Relaxed structures from a DFT study of interstitial Zr at the perfect screw dislocation in Si (Fd-3m)

They can include metastable forms and reference structures, such as a clean host or a free molecule. Learned potentials proposed many of the starting structures, and made any amorphous part.

The defect in the dipole's cell (Si576Zr, charge +1, net moment 1 μB), relaxed in r2SCAN:
577
Lattice="20.3435 -18.8596 1.9249 19.8426 18.8596 -1.9245 0 0 15.3992" pbc="T T T"
Si 28.878 9.826 -0.935
Si 13.283 8.964 -0.692
Si 26.646 9.081 -0.716
Si 13.278 6.609 -0.626
Si 15.504 9.766 -0.553
Si 24.411 13.011 -0.57
Si 17.761 5.872 -0.459
Si 24.426 5.927 -0.513
Si 19.972 9.036 -0.491
Si 22.192 9.844 -0.528
Si 15.505 12.123 -0.527
Si 22.189 12.202 -0.484
Si 17.722 12.93 -0.452
Si 19.978 6.68 -0.443
Si 17.788 3.519 -0.317
Si 17.705 15.286 -0.331
Si 19.916 16.1 -0.301
Si 19.858 18.452 -0.061
Si 13.57 -0.452 0.049
Si 15.734 0.363 -0.027
Si 39.068 0.379 -0.009
Si 5.6 0.443 0.076
Si 28.774 0.51 0.315
Si 24.64 -3.508 0.399
Si 13.504 -2.81 0.36
Si 5.491 2.787 0.352
Si 26.861 -2.7 0.543
Si 34.517 3.429 0.499
Si 11.318 -3.697 0.646
Si 7.721 3.511 0.604
Si 11.301 -6.016 0.723
Si 32.233 2.617 0.682
Si 7.712 5.885 0.7
Si 29.144 -6.668 0.836
Si 9.926 6.653 1.048
Si 29.962 6.764 0.982
Si 9.925 9.017 0.968
Si 29.991 9.101 0.977
Si 9.048 -6.676 1.053
Si 31.358 -5.897 1.176
Si 27.722 6.028 1.221
Si 12.16 9.761 1.187
Si 31.35 -3.519 1.266
Si 12.205 2.678 1.349
Si 14.408 5.843 1.346
Si 25.537 9.856 1.256
Si 25.541 12.219 1.309
Si 6.765 -2.661 1.378
Si 27.638 3.711 1.35
Si 16.632 6.639 1.441
Si 23.315 6.709 1.422
Si 16.627 8.993 1.385
Si 23.312 9.066 1.383
Si 18.846 9.801 1.431
Si 14.379 12.911 1.379
Si 4.548 -3.486 1.497
Si 33.583 -2.799 1.502
Si 14.425 3.486 1.493
Si 21.098 5.902 1.491
Si 18.842 12.156 1.465
Si 21.058 12.964 1.462
Si 10.287 -0.547 1.602
Si 18.909 2.734 1.644
Si 25.489 2.792 1.581
Si 21.117 3.546 1.628
Si 21.036 15.317 1.594
Si 33.463 -0.447 1.771
Si 23.324 -0.387 1.927
Si 35.7 0.334 1.875
Si 2.203 0.415 1.896
Si 12.406 0.355 1.883
Si 18.987 0.384 1.909
Si 25.486 0.43 1.859
Si 16.78 -0.431 1.957
Si 6.682 -0.336 2.022
Si 19.166 -16.13 2.157
Si 21.375 -15.306 2.187
Si 21.274 -3.542 2.211
Si 16.832 -2.783 2.187
Si 21.353 -12.952 2.329
Si 19.086 -6.701 2.339
Si 21.306 -5.896 2.349
Si 14.62 -3.583 2.292
Si 23.484 -2.728 2.26
Si 35.703 2.666 2.311
Si 4.366 3.576 2.276
Si 16.881 -12.219 2.371
Si 23.57 -12.147 2.405
Si 16.873 -9.859 2.428
Si 23.566 -9.789 2.438
Si 19.098 -9.058 2.379
Si 14.632 -5.937 2.424
Si 14.648 -12.998 2.511
Si 25.789 -6.628 2.514
Si 10.154 -2.769 2.514
Si 12.398 -9.069 2.648
Si 25.786 -8.983 2.576
Si 12.414 -6.722 2.638
Si 28.038 -3.495 2.585
Si 8.819 2.87 2.649
Si 31.092 3.514 2.632
Si 28.027 -5.864 2.701
Si 28.787 0.558 2.832
Si 31.128 5.873 2.77
Si 8.714 0.565 2.928
Si 28.867 9.873 2.95
Si 7.93 -5.859 3.046
Si 11.059 5.85 3.041
Si 32.507 -6.747 3.099
Si 28.855 2.865 3.134
Si 7.945 -3.492 3.157
Si 30.248 -2.771 3.217
Si 11.065 3.484 3.181
Si 13.283 6.634 3.229
Si 26.635 6.737 3.202
Si 13.277 8.996 3.161
Si 26.644 9.093 3.171
Si 15.505 9.771 3.29
Si 22.188 9.837 3.322
Si 15.502 12.124 3.31
Si 24.407 13.001 3.271
Si 34.711 -3.59 3.422
Si 17.755 5.866 3.391
Si 24.418 5.938 3.354
Si 19.973 6.675 3.405
Si 19.968 9.03 3.357
Si 22.187 12.194 3.364
Si 17.721 12.929 3.395
Si 36.927 -2.794 3.532
Si 3.4 -2.72 3.477
Si 15.562 2.698 3.477
Si 17.778 3.51 3.532
Si 24.411 3.584 3.501
Si 17.706 15.283 3.514
Si 19.915 16.1 3.549
Si 22.215 2.765 3.586
Si 26.756 -0.346 3.73
Si 3.251 -0.38 3.808
Si 36.884 -0.44 3.756
Si 15.606 0.357 3.832
Si 22.284 0.414 3.842
Si 32.493 0.36 3.829
Si 39.09 0.38 3.816
Si 19.85 18.45 3.806
Si 13.381 -0.456 3.932
Si 20.096 -0.405 3.864
Si 5.414 0.438 3.891
Si 22.5 -16.095 4.087
Si 18.059 -15.34 4.119
Si 17.95 -3.569 4.128
Si 20.161 -2.756 4.107
Si 30.38 -0.551 4.135
Si 24.633 -3.49 4.246
Si 13.491 -2.8 4.211
Si 5.484 2.796 4.197
Si 34.502 3.494 4.242
Si 18.008 -12.987 4.276
Si 24.691 -12.931 4.331
Si 20.23 -12.179 4.261
Si 20.222 -9.822 4.306
Si 22.444 -9.017 4.348
Si 15.754 -6.723 4.336
Si 22.437 -6.659 4.299
Si 17.973 -5.924 4.258
Si 15.754 -9.08 4.369
Si 24.66 -5.851 4.395
Si 26.853 -2.671 4.366
Si 32.283 2.677 4.407
Si 13.511 -12.225 4.466
Si 26.913 -12.149 4.503
Si 13.533 -9.874 4.515
Si 26.911 -9.794 4.517
Si 11.258 -3.516 4.462
Si 7.665 3.687 4.487
Si 11.26 -5.888 4.567
Si 7.672 6.006 4.566
Si 29.146 -6.686 4.69
Si 30 6.672 4.749
Si 29.14 -9.044 4.763
Si 9.929 9.025 4.819
Si 30.008 9.034 4.795
Si 9.039 -6.634 4.929
Si 9.923 6.667 4.893
Si 31.4 -6.025 5.011
Si 31.412 -3.705 5.081
Si 27.787 5.892 5.068
Si 12.159 9.773 5.064
Si 25.519 9.883 5.113
Si 6.774 -2.694 5.201
Si 12.214 2.65 5.227
Si 27.785 3.518 5.176
Si 14.407 5.832 5.194
Si 16.625 8.996 5.234
Si 23.303 9.07 5.239
Si 25.525 12.235 5.167
Si 14.39 12.888 5.231
Si 4.553 -3.502 5.336
Si 14.432 3.47 5.348
Si 21.088 5.906 5.345
Si 16.629 6.638 5.291
Si 23.303 6.714 5.281
Si 18.847 9.8 5.28
Si 18.844 12.156 5.313
Si 21.063 12.968 5.311
Si 33.6 -2.82 5.355
Si 8.693 0.534 5.448
Si 25.559 2.786 5.41
Si 21.044 15.324 5.441
Si 18.897 2.735 5.496
Si 21.103 3.552 5.485
Si 33.666 -0.46 5.654
Si 6.575 -0.37 5.728
Si 18.966 0.383 5.737
Si 25.681 0.441 5.675
Si 35.832 0.352 5.735
Si 16.777 -0.435 5.761
Si 23.457 -0.375 5.77
Si 2.211 0.412 5.791
Si 12.301 0.326 5.878
Si 19.182 -16.13 6.01
Si 21.39 -15.313 6.035
Si 16.824 -2.784 6.028
Si 14.614 -3.592 6.137
Si 21.288 -3.531 6.066
Si 23.504 -2.717 6.118
Si 35.687 2.695 6.071
Si 4.377 3.576 6.127
Si 21.357 -12.958 6.174
Si 16.883 -12.209 6.225
Si 19.101 -9.049 6.232
Si 19.093 -6.693 6.192
Si 21.313 -5.886 6.201
Si 14.662 -13.01 6.33
Si 23.576 -12.153 6.252
Si 16.879 -9.852 6.277
Si 23.567 -9.798 6.286
Si 14.63 -5.946 6.264
Si 25.794 -9.015 6.419
Si 12.405 -6.722 6.44
Si 25.786 -6.653 6.357
Si 28.008 -3.504 6.406
Si 8.824 2.756 6.357
Si 31.117 3.481 6.44
Si 12.397 -9.077 6.458
Si 28.011 -5.87 6.544
Si 10.162 -2.877 6.51
Si 31.133 5.85 6.595
Si 30.361 -0.583 6.653
Si 10.267 -0.572 6.782
Si 28.884 9.82 6.774
Si 7.909 -5.845 6.917
Si 30.259 -2.891 6.923
Si 11.041 5.846 6.885
Si 32.504 -6.734 6.997
Si 7.913 -3.483 7.044
Si 11.03 3.479 7.004
Si 26.646 6.729 6.993
Si 13.282 8.964 7.008
Si 26.649 9.078 6.987
Si 28.913 2.762 7.106
Si 13.278 6.609 7.074
Si 15.504 9.764 7.144
Si 24.407 13.014 7.135
Si 17.758 5.875 7.243
Si 24.432 5.927 7.191
Si 19.968 9.038 7.211
Si 22.187 9.847 7.176
Si 15.506 12.12 7.169
Si 22.185 12.204 7.219
Si 17.725 12.921 7.246
Si 34.728 -3.627 7.26
Si 3.417 -2.721 7.321
Si 15.575 2.705 7.337
Si 24.447 3.573 7.331
Si 19.975 6.683 7.26
Si 36.935 -2.809 7.382
Si 22.234 2.766 7.421
Si 17.783 3.521 7.388
Si 17.71 15.273 7.365
Si 19.918 16.097 7.397
Si 32.406 0.307 7.531
Si 36.907 -0.461 7.626
Si 22.287 0.413 7.646
Si 19.862 18.448 7.637
Si 3.379 -0.378 7.67
Si 20.08 -0.404 7.691
Si 26.667 -0.371 7.716
Si 15.733 0.364 7.674
Si 39.087 0.375 7.681
Si 13.569 -0.452 7.75
Si 5.601 0.443 7.775
Si 22.516 -16.094 7.939
Si 18.053 -15.338 7.961
Si 17.943 -3.564 7.974
Si 20.154 -2.753 7.953
Si 28.789 0.533 7.989
Si 34.518 3.472 8.031
Si 18.021 -12.986 8.117
Si 20.238 -12.177 8.106
Si 22.439 -6.662 8.148
Si 17.966 -5.92 8.106
Si 24.646 -3.504 8.098
Si 13.503 -2.81 8.062
Si 5.492 2.786 8.051
Si 24.695 -12.929 8.188
Si 20.226 -9.822 8.153
Si 15.751 -9.079 8.216
Si 22.447 -9.018 8.196
Si 15.746 -6.722 8.185
Si 24.662 -5.862 8.242
Si 26.868 -2.696 8.24
Si 32.309 2.629 8.193
Si 13.517 -12.224 8.292
Si 11.317 -3.697 8.348
Si 7.722 3.51 8.304
Si 26.908 -12.128 8.401
Si 13.522 -9.86 8.354
Si 26.909 -9.778 8.394
Si 11.302 -6.015 8.427
Si 7.711 5.885 8.4
Si 29.144 -6.674 8.535
Si 29.145 -9.037 8.615
Si 30.019 6.661 8.597
Si 30.021 9.025 8.646
Si 9.925 6.653 8.749
Si 9.924 9.016 8.669
Si 9.051 -6.679 8.761
Si 31.36 -5.911 8.877
Si 27.763 6.003 8.902
Si 12.16 9.758 8.889
Si 31.359 -3.538 8.964
Si 12.201 2.679 9.05
Si 27.767 3.685 8.99
Si 14.406 5.844 9.047
Si 25.539 9.853 8.955
Si 25.541 12.218 9.009
Si 6.761 -2.657 9.083
Si 16.628 6.642 9.142
Si 23.317 6.709 9.122
Si 16.623 8.997 9.088
Si 23.312 9.066 9.083
Si 18.843 9.803 9.134
Si 14.384 12.896 9.083
Si 4.544 -3.483 9.201
Si 33.61 -2.867 9.182
Si 14.421 3.487 9.194
Si 21.098 5.902 9.192
Si 18.838 12.157 9.17
Si 21.054 12.966 9.165
Si 10.285 -0.545 9.302
Si 18.909 2.734 9.344
Si 25.576 2.793 9.257
Si 21.119 3.546 9.328
Si 21.031 15.319 9.298
Si 33.528 -0.544 9.419
Si 35.738 0.303 9.546
Si 23.339 -0.381 9.626
Si 2.205 0.414 9.596
Si 12.404 0.355 9.584
Si 18.986 0.384 9.609
Si 25.507 0.434 9.555
Si 16.78 -0.432 9.657
Si 6.678 -0.334 9.726
Si 19.212 -16.131 9.828
Si 35.789 2.655 9.781
Si 21.407 -15.303 9.874
Si 21.28 -3.539 9.91
Si 16.831 -2.784 9.887
Si 21.359 -12.95 10.021
Si 19.09 -6.699 10.037
Si 21.309 -5.893 10.048
Si 14.619 -3.588 9.991
Si 23.491 -2.723 9.958
Si 4.367 3.576 9.978
Si 16.887 -12.218 10.065
Si 23.575 -12.144 10.102
Si 16.879 -9.86 10.119
Si 23.57 -9.787 10.136
Si 19.101 -9.055 10.077
Si 14.631 -5.943 10.121
Si 14.667 -13.027 10.152
Si 25.793 -6.625 10.213
Si 10.151 -2.767 10.213
Si 31.188 3.447 10.247
Si 12.409 -9.087 10.327
Si 25.789 -8.98 10.275
Si 12.415 -6.738 10.335
Si 28.047 -3.492 10.282
Si 28.031 -5.861 10.4
Si 8.815 2.871 10.352
Si 31.163 5.816 10.446
Si 28.812 0.558 10.507
Si 8.711 0.566 10.63
Si 28.884 9.836 10.615
Si 7.929 -5.859 10.746
Si 11.058 5.85 10.742
Si 32.507 -6.751 10.803
Si 28.935 2.856 10.829
Si 7.944 -3.491 10.858
Si 30.262 -2.771 10.912
Si 11.061 3.484 10.883
Si 13.281 6.634 10.931
Si 26.654 6.719 10.879
Si 13.275 8.996 10.865
Si 26.656 9.077 10.86
Si 24.432 5.932 11.045
Si 15.503 9.773 10.997
Si 22.188 9.838 11.021
Si 15.499 12.127 11.023
Si 24.406 13.001 10.97
Si 34.72 -3.613 11.128
Si 17.753 5.866 11.09
Si 19.972 6.675 11.104
Si 19.967 9.031 11.058
Si 22.185 12.195 11.064
Si 17.717 12.933 11.101
Si 36.933 -2.81 11.226
Si 3.395 -2.718 11.181
Si 15.56 2.697 11.175
Si 17.775 3.511 11.229
Si 24.446 3.577 11.17
Si 17.698 15.288 11.224
Si 22.238 2.765 11.272
Si 19.908 16.102 11.254
Si 36.893 -0.461 11.443
Si 26.779 -0.341 11.425
Si 32.594 0.221 11.447
Si 3.246 -0.378 11.513
Si 15.604 0.356 11.531
Si 22.29 0.415 11.537
Si 39.091 0.373 11.515
Si 19.839 18.452 11.514
Si 13.379 -0.458 11.631
Si 20.1 -0.404 11.562
Si 5.409 0.44 11.595
Si 34.728 3.437 11.712
Si 22.503 -16.096 11.787
Si 18.118 -15.342 11.782
Si 17.952 -3.569 11.826
Si 20.163 -2.755 11.805
Si 30.414 -0.539 11.802
Si 32.529 2.5 11.842
Si 24.64 -3.486 11.943
Si 13.489 -2.802 11.909
Si 5.477 2.797 11.904
Si 18.024 -12.989 11.958
Si 24.69 -12.931 12.031
Si 20.242 -12.177 11.959
Si 20.228 -9.82 12.002
Si 22.449 -9.015 12.047
Si 15.756 -6.725 12.032
Si 22.441 -6.656 11.997
Si 17.974 -5.924 11.956
Si 13.531 -12.24 12.118
Si 15.76 -9.082 12.06
Si 24.664 -5.848 12.094
Si 26.861 -2.666 12.062
Si 26.912 -12.149 12.204
Si 13.542 -9.885 12.2
Si 26.911 -9.794 12.217
Si 11.256 -3.519 12.159
Si 7.66 3.688 12.191
Si 11.26 -5.893 12.255
Si 7.67 6.006 12.267
Si 29.146 -6.684 12.391
Si 30.002 6.657 12.419
Si 29.14 -9.043 12.464
Si 9.928 9.026 12.52
Si 30.005 9.022 12.481
Si 9.046 -6.66 12.611
Si 9.922 6.668 12.594
Si 31.398 -6.022 12.714
Si 31.413 -3.702 12.786
Si 27.788 5.888 12.762
Si 12.157 9.776 12.766
Si 25.525 9.876 12.801
Si 6.772 -2.692 12.9
Si 12.213 2.649 12.927
Si 27.792 3.514 12.85
Si 14.407 5.831 12.894
Si 16.625 8.995 12.937
Si 23.308 9.067 12.933
Si 25.528 12.229 12.86
Si 14.385 12.901 12.945
Si 4.552 -3.502 13.036
Si 14.431 3.469 13.047
Si 21.091 5.904 13.039
Si 16.629 6.637 12.992
Si 23.308 6.71 12.97
Si 18.847 9.802 12.982
Si 18.843 12.159 13.016
Si 21.063 12.969 13.011
Si 33.607 -2.84 13.063
Si 8.692 0.534 13.15
Si 25.56 2.785 13.1
Si 21.043 15.326 13.142
Si 18.901 2.734 13.187
Si 21.11 3.55 13.17
Si 33.669 -0.488 13.372
Si 6.573 -0.369 13.429
Si 35.832 0.326 13.411
Si 18.967 0.383 13.433
Si 25.687 0.44 13.368
Si 16.777 -0.435 13.458
Si 23.461 -0.375 13.466
Si 2.201 0.413 13.497
Si 12.301 0.324 13.577
Si 19.177 -16.136 13.703
Si 21.387 -15.317 13.737
Si 16.824 -2.785 13.726
Si 35.699 2.658 13.736
Si 14.614 -3.593 13.835
Si 21.29 -3.53 13.764
Si 23.507 -2.717 13.815
Si 4.364 3.576 13.834
Zr 33.184 4.12 13.823
Si 21.357 -12.961 13.875
Si 16.92 -12.21 13.926
Si 19.108 -9.049 13.928
Si 19.095 -6.692 13.89
Si 21.315 -5.886 13.9
Si 14.714 -13.028 13.954
Si 23.576 -12.154 13.954
Si 16.886 -9.85 13.968
Si 23.567 -9.797 13.986
Si 14.63 -5.947 13.959
Si 12.387 -9.076 14.126
Si 25.794 -9.013 14.119
Si 12.402 -6.719 14.132
Si 25.787 -6.65 14.057
Si 28.01 -3.494 14.106
Si 8.824 2.756 14.058
Si 28.013 -5.863 14.244
Si 10.163 -2.88 14.206
Si 30.353 -0.552 14.328
Si 31.027 6.022 14.401
Si 10.267 -0.575 14.481
Si 30.804 3.64 14.482
Si 7.913 -5.856 14.601
Si 30.259 -2.866 14.621
Si 11.042 5.846 14.584
Si 32.502 -6.728 14.7
Si 7.915 -3.492 14.735
Si 11.03 3.479 14.704
Si 26.639 6.732 14.686
Si 28.71 2.755 14.896
Si 34.715 -3.608 14.989
Si 3.416 -2.72 15.021
Si 15.579 2.705 15.033
Si 24.431 3.573 15.018
Si 36.921 -2.79 15.091
Si 22.223 2.765 15.113
Si 32.381 0.345 15.223
Si 36.879 -0.436 15.344
Si 22.285 0.412 15.341
Si 3.376 -0.377 15.371
Si 20.078 -0.404 15.388
Si 26.65 -0.375 15.421
Si 22.498 -16.094 15.651
Si 18.046 -15.34 15.662
Si 17.944 -3.561 15.673
Si 20.155 -2.753 15.651
Si 18.021 -12.991 15.83
Si 20.239 -12.181 15.81
Si 22.436 -6.664 15.848
Si 17.971 -5.916 15.805
Si 24.692 -12.929 15.891
Si 20.224 -9.825 15.853
Si 15.776 -9.066 15.913
Si 22.445 -9.021 15.896
Si 15.749 -6.71 15.885
Si 24.659 -5.865 15.942
Si 13.524 -9.769 16.044
Si 13.478 -12.11 16.059
Si 26.906 -12.127 16.102
Si 26.909 -9.776 16.094
Si 29.144 -9.033 16.315
